First-principles data

1. HfTiTe4 in Imma, Nb substituting for Hf, 1 in 4: vdW-DF3-opt2 density of electronic states g(E) within roughly 0.4 eV on either side of the Fermi level 0.524 states/eV per atom
2. Sr₂CuO₂ClI in I4mm, neutral antisite Cu on the Sr sublattice (CuSr) (site 2 of 2), 35-atom cell: PBEsol density of electronic states g(E) within roughly 0.4 eV on either side of the Fermi level 0.197 states/eV per atom
3. La₆Al₂NO in Fm3̄m, substitutional Ga on the Al site (GaAl), 1 in 8: PBEsol density of electronic states g(E) within roughly 0.4 eV on either side of the Fermi level 0.587 states/eV per atom
4. Mg₄Ta₃TiN₈ in R3̄m: r2SCAN+SOC density of electronic states g(E) within roughly 0.4 eV on either side of the Fermi level 0.272 states/eV per atom